Simulation summary

Formula; Symmetry; Theory; Remark; Energy of mixing from ScInAl2N4 and ScInGa2N4 in the Cm structure [meV/atom]
AlGaInN₄Sc; Cm; HSE12s; doubtful: the cell and its end members may not have kept one structure; 1.446